Calculated properties

- Ga2Y (P6/mmm), Ga_Y^{0} center, 24-atom cell: r²SCAN mean outward shift of the defect site's first shell of neighbours 0.054 Å, largest shift of a host atom 0.118 Å
- Al3O6Sc (P-3m1), (10-10) facet, 10.9 Å film: HSE06 electron affinity 2.65 eV